Crystal & System & Method & Remark & Result \\
\hline
a 4-layer stack of WSe2 in AbA BaB AbA BaB stacking & sites lettered from the bottom, anions in capitals & optB86b-vdW & not checked against measurements; sensitive to the choice of valence shells & interlayer binding energy per interface 25.40 meV/Å^2 \\
an antiparallel bilayer of GaSe-type AlSe on PtSe2 sliding from AbC AccA to AbC BaaB stacking & sites lettered from the bottom, anions in capitals, strained to a common lattice & rev-vdW-DF2 & not checked against measurements; sensitive to the choice of valence shells & interlayer binding energy (in AbC BaaB stacking) 17.77 meV/Å²; sliding barrier out of AbC BaaB stacking 18.18 meV per unit cell; sliding barrier per area (out of AbC BaaB stacking) 1.505 meV/Å²; sliding barrier per unit cell out of AbC AccA stacking 17.00 meV per unit cell; peak interlayer shear stress (out of AbC BaaB stacking) 343 MPa \\
bilayer of MoSSe (Se-Mo-S from the bottom) on MoSSe (S-Mo-Se from the bottom) sliding from AbA BcB to AbA CaC stacking & with -2% biaxial strain applied, stacking notation starts at the bottom, capitals mark anions & rev-vdW-DF2 & not checked against measurements; sensitive to the choice of valence shells & interlayer adhesion energy 22.59 meV/Å^2; interlayer sliding barrier 13.68 meV per unit cell; barrier height per unit area along the sliding path 1.578 meV/Å^2; τ$_{max}$ for interlayer sliding 437 MPa \\
bilayer of one GaSe-type InS layer on one polar α-In$_{2}$Se$_{3}$-type In$_{2}$S$_{3}$ layer & 1×1 on 1×1 supercell, polar layer strained to match, its dipole pointing toward the GaSe-type InS on its fourfold side & r²SCAN+rVV10 & not checked against measurements & interlayer adhesion energy 15.00 meV/Å^2; vdW gap d$_{vdW}$ (atomic plane to atomic plane) 3.010 Å; electric potential of the vacuum above relative to the vacuum below 1.634 V; electron transfer from the polar layer to GaSe-type InS 0.28 ×10¹² cm⁻² \\
antiparallel SnS$_{2}$ bilayer undergoing an interlayer translation from the AbC AcB to the AbC BaC registry & with -4% biaxial strain applied, stacking notation starts at the bottom, capitals mark anions & rev-vdW-DF2 & not checked against measurements; this method probably binds layers somewhat too strongly & interlayer adhesion energy 17.53 meV/Å^2; interlayer sliding barrier 14.63 meV per unit cell; barrier height per unit area along the sliding path 1.356 meV/Å^2 \\
1L H-MoTe$_{2}$ on polar 1L CuGaP$_{2}$Se$_{6}$ & √3×√3 on 1×1 cells, rotated by 30°, the polar layer strained to fit, the polar layer's dipole towards H-MoTe2, which lies on its side with the Cu & optB86b-vdW & not checked against measurements; the polarity is only the starting one, as the polar layer doesn't keep both; sensitive to the choice of valence shells & interlayer adhesion energy 24.54 meV/Å^2; vdW gap d$_{vdW}$ (atomic plane to atomic plane) 3.330 Å \\
a 6-layer stack of BN in Ab Bc Ab Bc Ab Bc stacking & sites lettered from the bottom, anions in capitals & optB86b-vdW & not checked against measurements; this method probably binds layers somewhat too strongly & interlayer binding energy per interface 25.67 meV/Å^2 \\